Simulation summary

r2SCAN predicts that the (100) surface of NdMg4Ga2 (P42/mnm) has a workfunction of 3.90 eV.